First-principles data

YSc4Ir5 (P4/mmm, tetragonal), (101) surface plane, 9.5 Å thick film by r2SCAN → mean distance to the nearest neighbour 2.653 Å, distance between the film's outermost nuclei 8.442 Å, shortest distance between two atoms 2.542 Å